Within PBEsol, the (0001) surface of In2Au2Sn in P-3m1 (12.8 Å film) (remark: doubtful) is found to have a work function Φ of 4.0 eV. Within HSE06, the (100) surface of Ge1 Ni1 Pt5 Si2 in I-4m2, no. 119 (5.8 Å film) (remark: doubtful: the cell's symmetry or starting geometry may have kept it from a lower structure) is found to have an electronic density of states near the Fermi level (within about 0.2 eV) of 0.281 states/eV per atom. The (11-20) surface of Al2 Ni1 Pd3 Zr2 in P3m1, no. 156 (8.4 Å film) was studied in PBEsol, where its surface energy per unit area equals 1.9 J/m2. Neutral Cu on the Al site (14-fold site) in Al2 Cu1 Ir1 in Cmme, no. 67 (32-atom cell) was studied in HSE06, where its electronic density of states near the Fermi level (within about 0.4 eV) equals 0.142 states/eV per atom.